DFT results

crystal; space group; system; functional; remark; result
gas-phase dissociative electron attachment e⁻ + Ni(EtCp)(OH) → Ni(OH)⁻ + EtCp; -; -; B2GP-PLYP-D3(BJ)//ωB97X-D3(BJ); "not checked against measurements; a ground state's spin is unsure"; thermochemical threshold Eth(0 K) 2.62 eV
cerium-doped Hf0.5Zr0.5O2, monoclinic P21/c polymorph, 6.25% cation-site doping; -; film constrained in plane to the (111) net of the polar phase, biaxially strained by +3%, own lowest-energy orientation, alloy modeled by one Hf15Zr15Ce2O64 SQS; DFT (r2SCAN); not checked against measurements; "short lattice constant of the pseudocubic cell 5.022 Å; intermediate edge length of the pseudocubic cell 5.186 Å; longest pseudocubic lattice parameter 5.373 Å"
bare Pt(111) slab; -; one impact of a neutral 14.3 eV Xe atom, impact at 45° to the surface normal on a slab at 0 K, incoming line at perpendicular distances of 1.30 and 0.93 Å from two uppermost Pt atoms, depth positive below the highest host atom and negative above; r²SCAN molecular dynamics; one trajectory, not a mean; "instantaneous slab kinetic energy (t = 1.3 fs) 0.00 eV; instantaneous slab kinetic energy (t = 16.5 fs) 0.00 eV; instantaneous slab kinetic energy (t = 30.6 fs) 0.00 eV; instantaneous slab kinetic energy (t = 44.8 fs) 0.00 eV; instantaneous slab kinetic energy (t = 59 fs) 0.01 eV; instantaneous slab kinetic energy (t = 73.6 fs) 0.05 eV"
ionizing collision of an electron with a free SiHBr3 molecule producing SiHBr2 + Br⁺ + 2e; -; -; PBE0-D3(BJ)//ωB97X-D3(BJ); not checked against measurements; thermochemical threshold Eth(0 K) 15.55 eV
Nb3Al; Pm-3n; Va(Nb) defect; r²SCAN + defect scattering theory; "not checked against measurements; the lattice has imaginary phonons in one or more functionals; may not be converged with the cell's size"; dρ_0/dc (c → 0) 21.6 μΩ cm per at.%
bare Re(0001) slab; -; recoil ejection of Re from the surface, primary knock-on atom: outermost Re with 9 Re–Re bonds to the surface, 11.34 eV along the outward normal, 0.79 nm² simulation cell, 0 K, one trajectory; r²SCAN molecular dynamics; -; "spin moment inside the atomic spheres of the rhenium at 167.72 fs 4.71 Bohr magnetons; spin moment inside the atomic spheres of the rhenium at 215.72 fs 4.69 Bohr magnetons; spin moment inside the atomic spheres of the rhenium at 275.72 fs 4.67 Bohr magnetons"
gas-phase reaction Si(CH3)3(OCH3) + Si(NH2)(OSiH3)3 → Si(CH3)3(NH2) + Si(OCH3)(OSiH3)3; -; "second reactant: a molecular model of an amino group on oxide; surface modeled: silicon oxynitride"; ωB97X-D3(BJ); -; "r(Si–N) for the bond formed in the first product 1.73 Å; Mayer's bond order for the new silicon-nitrogen bond in the first-listed product 1.15; Hirshfeld stockholder charge on the first product's silicon atom 0.41 e; length of the new silicon–oxygen bond in the second reaction product 1.62 Å; MBO(Si–O) for the new bond in the second product 1.24; net charge on the second product's reaction-site silicon from Hirshfeld population analysis 0.60 e"
La-substituted GaN in the layered hexagonal phase, kept flat, with La at 16.7% cation-site occupancy; -; film constrained in plane to the (0001) net of the wurtzite phase, equibiaxial strain -3%, alloy modeled by one Ga40La8N48 SQS; DFT (LDA); not checked against measurements; "cell parameter a 3.187 Å; cell parameter c 6.156 Å"
LaCl3(10-10); -; top La atom (originally bonded to 8 Cl), 1.96 nm² cell; r²SCAN+rVV10; -; "net Bader charge on the La atom 2.14 e; shortest bond length between the La atom and the surface 2.87 Å"
sapphire (Al2O3); -; (H(i) + Cl(O)) complex, charge state +2, C1 symmetry; PBEsol at r²SCAN's lattice; -; "bond length r(H–O) in the defect centre 1.009 Å; H···A distance (A = nearest acceptor faced by the defect H, here O) 1.677 Å"
dissociation of an adsorbed C6 chain into 2 adsorbed CCC fragments on the Ru(0001) surface; -; chain-C6: a chain of bare carbon atoms; rev-vdW-DF2; this method missed its lab check; activation energy from the adsorbed reactant 1.22 eV
Σ17 (410)[001] symmetric tilt grain boundary in rutile TiO2; -; -; DFT-PBEsol; "not checked against measurements; may depend on the cell's size"; W_sep 0.76 J/m^2